Calculated properties

S at the Cu(111)/3C-SiC(111) coincidence interface with Si-terminated SiC, 0.72 nm² of interface per solute atom, surface cell ratio 13:9, relative rotation 13.9°, residual SiC strain -1.4% / -1.4%; PBEsol (remark: not checked against measurements; an idealized interface, with no sites tried inside the SiC); lowest segregation energy, referenced to a substitutional site in bulk Cu (negative values favour segregation) -1.15 eV
S-doped Σ13 (510)[001] symmetric tilt grain boundary in fcc Cu, substitutional at the most open Cu site, one solute per 0.98 nm²; r²SCAN (remark: this method missed its lab check); energy of the segregated solute minus that of the solute on a substitutional site in bulk Cu -0.60 eV
Au solute at the Cu(111)∥bcc-Ta(110) CSL interface, Γ = 1/0.78 atoms/nm², 14:10 interface supercell, twisted by 10.2°, Ta lattice strained 3.1% and -2.7%; RPBE (remark: not checked against measurements; an idealized interface, with no sites tried inside the Ta); lowest segregation energy, referenced to a substitutional site in bulk Cu (negative values favour segregation) -0.38 eV
zinc at the coincidence-lattice interface of copper (111) with the nitrogen-terminated (0001) face of WC-type TaN, substituting at the most open Cu lattice site, areal density one solute per 0.66 nm², 4:3 cell matching, rotation angle 30°, TaN in-plane strains of -0.6% and -0.6%; r²SCAN (remark: not checked against measurements; an idealized interface, with no sites tried inside the TaN); energy of the segregated solute minus that of the solute on a substitutional site in bulk Cu 0.01 eV